Simulation summary

hydroxylated α-cristobalite SiO2(101) (single silanols, 4.9 OH/nm²), surface O atom (bonded to Si, and to Mg of the adsorbate; accepting an H bond from N; level with the adsorbate-free surface's top heavy atom; one of 2 alike) beside reacted bis(N,N'-diisopropylacetamidinato)magnesium (turned into C16H36MgN4 (with H2 from the slab, on O)), surface concentration Γ = 0.61 nm⁻² by r2SCAN on r2SCAN+rVV10 geometries (remark: other products may be lower) → Bader charge of O (ground state) -1.58 e, Bader charge of O (with the core hole, counting its charge) -0.88 e, range of the initial-state O 1s shifts over the like atoms (highest less lowest) 0.06 eV